Simulation summary

## hydroxylated α-cristobalite SiO₂(101) (4.9 OH/nm², single silanols), etch step (*CH2)SiF2(CH3) + HF(g) + NH3(g) → *CH3 + NH3(g) + SiF3(CH3)(g) (HF breaking the last Si-C back bond, with NH3 as the proton's relay), simulation cell of 1.63 nm²
rev-vdW-DF2//r2SCAN+rVV10 results
remark: not checked against measurements; a proton is already shared or passed in the adsorbed state
co-adsorption energy of both molecules before reaction (negative if bound): -1.67 eV